Simulation summary

elementary step CH3CH2CH3* → CH3CH2CH2* + H* on the Si-terminated (011) surface of MnP-type RhSi (axes b < a < c)
functional: RPBE//rev-vdW-DF2
E_TS relative to the gas-phase reactant: 1.55 eV

N2H4* dissociation to NH2NH* + H* on Br/Mo(110) with 6.2 Br atoms/nm², supercell area of 1.12 nm²
functional: RPBE//rev-vdW-DF2
remark: any barrier to entering the layer is left out
E_TS relative to the gas-phase reactant: 0.31 eV